DFT results

Calculations on half-Heusler GeHfPt (biaxial ε∥ = +1.6%, (111) plane) with PBEsol yield a volume of 19 Å³ per atom.

Calculations on wurtzite CdTe in P6_3mc (+3% biaxial strain in (11-20), no Poisson relaxation) with Stillinger-Weber (force field) yield a lowest optical phonon at the zone centre (negative if imaginary) of 46.66 cm⁻¹.

With PET-OMat-S (machine-learned potential), we obtain for HgSc2Se2Te2 in C2 (remark: without LO-TO splitting) a top optical phonon of 270 cm⁻¹.

With HSE06, we obtain for AlAs2Ga2InN2 in Pm (keeping the InGa2AlN2P2 lattice) a computed band gap of 0.0 eV.

Calculations on CsO3Cl in R3m with LDA yield a computed band gap of 5.2 eV.

Calculations on As5BGa4 in I-4m2 with AM05 (remark: doubtful: it includes the strain energy of another functional's geometry) yield an energy of formation of -0.2 eV per atom.

Calculations on TiZrSn2Sb2 in P4mm with HSE06 yield a volume of 23 Å³ per atom.

With r²SCAN+SOC, we obtain for CaSn2S3 in P-3m1 an energy of formation of -1.1 eV per atom.

With BLYP, we obtain for AuF6Ta in P4_2/mcm (remark: doubtful: it includes the strain energy of another functional's geometry) an energy of formation of -2.6 eV per atom.

With r²SCAN+SOC, we obtain for Co2GeTi in Fm-3m (biaxial ε∥ = -1%, (110) plane) a density of states within about 0.2 eV of the Fermi level of 0.207 states/eV per atom, a largest spin moment on one atom of 1.162 μB and a largest orbital moment on one atom, in size of 0.028 μB.

With PBEsol, we obtain for AuB in I4/mmm a density of states within about 0.2 eV of the Fermi level of 0.257 states/eV per atom, a mean Fermi velocity of 10.26 10⁵ m/s, a Drude plasma energy (mean over directions) of 7.205 eV, a Drude plasma energy (in the basal plane) of 8.130 eV, a Drude plasma energy (along c) of 4.853 eV and a resistivity times mean free path, ρλ (mean over directions) of 9.928 10⁻¹⁶ Ω m².

Calculations on AsCaCdNa in F-43m with PBEsol+D3(BJ) yield a volume of 22 Å³ per atom.